Q: What does PET-MAD-S 1.6 (machine-learned potential) give for Rb2NaZnF6 (space group Fm-3m) (remark: without LO-TO splitting)?
A: The maximum zone-center phonon frequency (no LO-TO splitting) is 458 1/cm.

Q: What does MACE-MPA-0 (machine-learned potential) give for Cu2GeSSe2 (space group Cmc21) ((010) in-plane biaxial strain of +2.4%) (remark: without LO-TO splitting)?
A: The maximum zone-center phonon frequency (no LO-TO splitting) is 285 1/cm.

Task: estimate the r2SCAN result for RbK2LaCl6 (space group R3) (+4.5% axial strain in the [0001] direction) (remark: without LO-TO splitting).
Answer: maximum zone-center phonon frequency (no LO-TO splitting) 241 1/cm

Q: What does PBEsol give for Ba2BeN2 (space group I4/mmm) (+0.75% axial strain in the [100] direction) (remark: without LO-TO splitting)?
A: The maximum zone-center phonon frequency (no LO-TO splitting) is 1177 1/cm.

Q: What does PET-MAD-S 1.6+D3(BJ) (machine-learned potential) give for Bi3InS6 (space group R3m) ((0001) in-plane biaxial strain of +4.5%) (remark: without LO-TO splitting)?
A: The maximum zone-center phonon frequency (no LO-TO splitting) is 253 1/cm.

Task: estimate the PBEsol result for CdHg2Zn2Se5 (space group I-4m2) (remark: without LO-TO splitting).
Answer: maximum zone-center phonon frequency (no LO-TO splitting) 211 1/cm

Q: What does r2SCAN give for Cd2Ag3 (space group Immm) (-1.5% axial strain in the [001] direction) (remark: without LO-TO splitting)?
A: The maximum zone-center phonon frequency (no LO-TO splitting) is 140 1/cm.

Q: What does PBEsol give for BiGaO3 (space group Cm) (P = 9 GPa) (remark: without LO-TO splitting)?
A: The maximum zone-center phonon frequency (no LO-TO splitting) is 671 1/cm.